Simulation summary

N_O in monoclinic HfO2 [P21/c] (on the O site with 3 Hf neighbours at a mean 2.08 Å, net spin 1 μB at charge +6 and 0 μB at charge +5, in a metastable form at charge +5) was studied in r2SCAN meta-GGA (remark: it has rearranged away from the named sites; an unsure charge correction; one charge would lose its carrier to a band), where its mass-weighted displacement ΔQ between the charge states (+6/+5) equals 3.59 amu^½ Å and its largest displacement of an atom between the charge states (+6/+5) equals 0.43 Å.